Relaxed structures from a DFT study of these cases:
- perovskite BaTiO3 with 2 Sr for Ba and 2 Hf for Ti in 8 formula units; one quasi-random cell, stress-free
- perovskite SrHfO3; stress-free

They can include metastable forms, forms that only their symmetry keeps from distorting, and reference structures, such as a clean host or a free molecule. Many lattices were held, and may come from another functional. Learned potentials proposed many of the starting structures, and made any amorphous part.

A crystal, started in the perovskite structure (Ba3HfSrTi3O12), loosely relaxed in PBEsol with the lattice free:
{"group": "Cm", "cell": {"a": 11.297, "b": 11.301, "c": 4.073, "beta": 90.18}, "sites": [["Ba", "2a", 0.4932, 0, 0.0029], ["Ba", "4b", 0.2479, 0.2455, 0.0015], ["Hf", "2a", 0.251, 0.5, 0.4908], ["O", "2a", 0.2475, 0, 0.9744], ["O", "2a", 0.2563, 0.5, 0.9868], ["O", "4b", 0.0009, 0.2459, 0.9713], ["O", "4b", 0.1232, 0.3688, 0.4813], ["O", "4b", 0.1271, 0.1212, 0.4807], ["O", "4b", 0.377, 0.1267, 0.4867], ["O", "4b", 0.3843, 0.3742, 0.4754], ["Sr", "2a", 0.0017, 0, 0.0177], ["Ti", "2a", 0.239, 0, 0.5169], ["Ti", "4b", 0.4952, 0.2477, 0.5226]]}

A crystal, started in the perovskite structure (Ba3HfSrTi3O12), relaxed in PBEsol with the lattice free:
{"group": "Cm", "cell": {"a": 11.315, "b": 11.293, "c": 4.074, "beta": 90.3}, "sites": [["Ba", "2a", 0.4975, 0, 0.9903], ["Ba", "4b", 0.2532, 0.2458, 0.9904], ["Hf", "2a", 0.2516, 0.5, 0.5016], ["O", "2a", 0.2437, 0, 0.0167], ["O", "2a", 0.2538, 0.5, 0.0055], ["O", "4b", 0.0006, 0.2463, 0.0203], ["O", "4b", 0.1195, 0.3708, 0.5112], ["O", "4b", 0.1209, 0.1226, 0.5103], ["O", "4b", 0.3696, 0.1227, 0.5048], ["O", "4b", 0.3798, 0.3709, 0.5167], ["Sr", "2a", 0.0091, 0, 0.9715], ["Ti", "2a", 0.2565, 0, 0.4735], ["Ti", "4b", 0.006, 0.2425, 0.4694]]}

A crystal, started in the perovskite structure (Ba3HfSrTi3O12), relaxed in r2SCAN+rVV10 with the lattice free:
{"group": "Cm", "cell": {"a": 11.347, "b": 11.324, "c": 4.078, "beta": 90.28}, "sites": [["Ba", "2a", 0.4975, 0, 0.9917], ["Ba", "4b", 0.253, 0.246, 0.9918], ["Hf", "2a", 0.2517, 0.5, 0.5015], ["O", "2a", 0.2435, 0, 0.0174], ["O", "2a", 0.2545, 0.5, 0.0047], ["O", "4b", 0.0006, 0.246, 0.0204], ["O", "4b", 0.12, 0.3707, 0.5091], ["O", "4b", 0.1206, 0.1226, 0.5093], ["O", "4b", 0.3694, 0.1224, 0.5044], ["O", "4b", 0.3803, 0.3715, 0.5138], ["Sr", "2a", 0.0082, 0, 0.9776], ["Ti", "2a", 0.2564, 0, 0.4743], ["Ti", "4b", 0.006, 0.2421, 0.4701]]}

A crystal, started in the perovskite structure (Ba3HfSrTi3O12), relaxed in LDA with the lattice free:
{"group": "Cm", "cell": {"a": 11.212, "b": 11.197, "c": 4.027, "beta": 90.22}, "sites": [["Ba", "2a", 0.4968, 0, 0.9917], ["Ba", "4b", 0.2527, 0.2457, 0.9916], ["Hf", "2a", 0.2515, 0.5, 0.5017], ["O", "2a", 0.2441, 0, 0.0133], ["O", "2a", 0.2551, 0.5, 0.0052], ["O", "4b", 0.0007, 0.2464, 0.0169], ["O", "4b", 0.1197, 0.3707, 0.5109], ["O", "4b", 0.1216, 0.1222, 0.509], ["O", "4b", 0.3705, 0.1232, 0.5041], ["O", "4b", 0.3803, 0.371, 0.5163], ["Sr", "2a", 0.0086, 0, 0.9745], ["Ti", "2a", 0.2548, 0, 0.477], ["Ti", "4b", 0.0049, 0.2434, 0.472]]}
